Formula  Space group  Case  Functional  Work function [eV]
La6Co2Pd  P-31m  (11-20) surface, 3.5 Å film  PBEsol  2.74